DFT results

TiNbPt2 [P4/mmm] by r2SCAN -> formation energy -0.81 eV/atom
Tl<sub>4</sub>NpS<sub>4</sub> [C2/m] by r2SCAN+rVV10 -> formation energy -0.96 eV/atom
FeCo [C2/m] by r2SCAN -> formation energy -0.15 eV/atom
Cs<sub>3</sub>U<sub>2</sub>NpS<sub>9</sub> [P-3m1] by r2SCAN+rVV10 -> formation energy -1.64 eV/atom
NiPdV<sub>2</sub>O<sub>8</sub> [P-3m1] by r2SCAN+U -> formation energy -1.58 eV/atom
Rb<sub>2</sub>NaTi<sub>3</sub>F<sub>12</sub> [P2<sub>1</sub>/m] by r2SCAN+U -> formation energy -3.54 eV/atom
LaSc<sub>2</sub>Mg [P4mm] by r2SCAN -> formation energy 0.01 eV/atom
Ag2Zn3Al2 [C2/m] by r2SCAN -> formation energy 0.02 eV/atom